Simulation summary

DFT (r2SCAN) gives Co2CuGe2 in Pmma a density of 8.62 g/cm³, an energy above competing phases of 25 meV/atom, a cohesive energy of 4.28 eV/atom and a states at Fermi level of 0.41 per eV per atom.
DFT (PBE) predicts that AlAu4 in #198 has a density of 15.53 g/cm³, an energy above competing phases of -10 meV/atom, a cohesive energy of 3.34 eV/atom and a states at Fermi level of 0.30 per eV per atom. In the lab, AlAu4 (cubic) shows a density of 16.38 g/cm³ (X-ray density from lattice constant).
DFT (r2SCAN) predicts that TlNbO3 (thallium metaniobate) in #148 has a density of 6.53 g/cm³, an energy above competing phases of -30 meV/atom and a cohesive energy of 5.73 eV/atom.
r2SCAN+D4 predicts that La2GeICl in #160 has a density of 4.94 g/cm³ and an energy above competing phases of 3 meV/atom.
DFT (r2SCAN) gives Pb6Cs5O9 in #12 a density of 5.91 g/cm³, an energy above competing phases of 89 meV/atom, a cohesive energy of 3.57 eV/atom and a states at Fermi level of 0.28 per eV per atom.
r2SCAN+D4 predicts that WCl6 (tungsten(VI) chloride) in #8 has a density of 3.56 g/cm³ and an energy above competing phases of 124 meV/atom. As measured, WCl6 (hexagonal) has a density of 3.52 g/cm³.
DFT (r2SCAN) gives CeSrN2 in #123 a density of 6.26 g/cm³, an energy above competing phases of 247 meV/atom and a cohesive energy of 4.99 eV/atom.
DFT (r2SCAN) gives NaPd2H2 in R-3m a density of 7.10 g/cm³, a cohesive energy of 2.99 eV/atom and a states at Fermi level of 0.218 per eV per atom.
r2SCAN+D4 predicts that GaBi3Te3Cl6 in #157 (treated as non-magnetic) has a density of 4.82 g/cm³.
r2SCAN+rVV10 predicts that HgBaGeS4 in #40 has a density of 4.83 g/cm³, an energy above competing phases of -11 meV/atom and a cohesive energy of 3.81 eV/atom.
r2SCAN+rVV10 predicts that Ni2NaGeAs in #129 has a density of 6.09 g/cm³, an energy above competing phases of 63 meV/atom, a cohesive energy of 3.93 eV/atom and a states at Fermi level of 0.57 per eV per atom.
DFT (r2SCAN) predicts that PdLu in #62 (treated as non-magnetic) has a density of 11.26 g/cm³, a cohesive energy of 5.16 eV/atom and a states at Fermi level of 0.59 per eV per atom.
DFT (PBE) predicts that CsAl2I7 in Fdd2 has a density of 2.06 g/cm³, an energy above competing phases of 5 meV/atom and a cohesive energy of 2.57 eV/atom.
DFT (PBE) gives CuCeOSe in #129 a density of 7.06 g/cm³, an energy above competing phases of 52 meV/atom, a cohesive energy of 5.31 eV/atom and a states at Fermi level of 1.61 per eV per atom.
DFT (r2SCAN) predicts that VW2RuP4 in Pc (no spin) has a density of 9.57 g/cm³, a cohesive energy of 5.60 eV/atom and a states at Fermi level of 0.511 per eV per atom.
DFT (r2SCAN) predicts that Cu2Li10BN5 in #166 has a density of 2.56 g/cm³, an energy above competing phases of 47 meV/atom and a cohesive energy of 3.53 eV/atom.